Simulation summary

crystal & symmetry & functional & remark & result \\
\hline
Mn$_{3}$W(PO$_{4}$)$_{6}$ & R3 & the RPA on the spins' coupling (on r2SCAN+U's orbitals) & - & E$_{AFM}$ − E$_{FM}$ (RPA) -9 meV per magnetic atom \\
orthorhombic CaMoO$_{3}$ & - & the RPA on the spins' coupling (on r2SCAN+U's orbitals) & - & E$_{AFM}$ − E$_{FM}$ (RPA) -81 meV per magnetic atom; J$_{RPA}$ for the M–X–M superexchange path -20.3 meV \\
rubidium manganate & Pnma & the RPA on the spins' coupling (on r2SCAN+U's orbitals) & too small to rank the orders & E$_{AFM}$ − E$_{FM}$ (RPA) -2 meV per magnetic atom \\
InMoF$_{6}$ & R$\bar{3}$ & the RPA on the spins' coupling (on r2SCAN+U's orbitals) & too small to rank the orders & E$_{AFM}$ − E$_{FM}$ (RPA) 0.0 meV per magnetic atom \\
LiV4O5F7 & P1 & the RPA on the spins' coupling (on r2SCAN+U's orbitals) & too small to rank the orders & E$_{AFM}$ − E$_{FM}$ (RPA) -1 meV per magnetic atom \\
cobalt ferrite & Imma & the RPA on the spins' coupling (on r2SCAN+U's orbitals) & - & E$_{AFM}$ − E$_{FM}$ (RPA) -204 meV per magnetic atom \\
CuC$_{4}$H$_{4}$O$_{4}$·H$_{2}$O & Pmn2$_{1}$ & the RPA on the spins' coupling (on r2SCAN+U's orbitals) & too small to rank the orders & E$_{AFM}$ − E$_{FM}$ (RPA) 0.0 meV per magnetic atom \\
CrReOF$_{5}$·4H$_{2}$O & P2$_{1}$ & the RPA on the spins' coupling (on r2SCAN+U's orbitals) & too small to rank the orders & E$_{AFM}$ − E$_{FM}$ (RPA) 0.0 meV per magnetic atom \\
LiFeGeO$_{4}$ & Imma & the RPA on the spins' coupling (on r2SCAN+U's orbitals) & - & E$_{AFM}$ − E$_{FM}$ (RPA) -7 meV per magnetic atom \\
ZnMnS$_{2}$ & P3m1 & the RPA on the spins' coupling (on r2SCAN+U's orbitals) & - & E$_{AFM}$ − E$_{FM}$ (RPA) -71 meV per magnetic atom; J$_{RPA}$ for the M–X–M superexchange path -17.7 meV \\
Sr3Fe3TaSi2O14 & P321 & the RPA on the spins' coupling (on r2SCAN+U's orbitals) & - & E$_{AFM}$ − E$_{FM}$ (RPA) -17 meV per magnetic atom \\
Cs$_{2}$MnF$_{5}$ & P4/mmm & the RPA on the spins' coupling (on r2SCAN+U's orbitals) & - & E$_{AFM}$ − E$_{FM}$ (RPA) -27 meV per magnetic atom; J$_{RPA}$ for the M–X–M superexchange path -13.3 meV \\
ZnFeO(PO$_{4}$) & Cc & the RPA on the spins' coupling (on r2SCAN+U's orbitals) & - & E$_{AFM}$ − E$_{FM}$ (RPA) -96 meV per magnetic atom; J$_{RPA}$ for the M–X–M superexchange path -48.1 meV \\
Fe$_{9}$Ti$_{3}$O$_{16}$ & P$\bar{1}$ & the RPA on the spins' coupling (on r2SCAN+U's orbitals) & - & E$_{AFM}$ − E$_{FM}$ (RPA) -75 meV per magnetic atom \\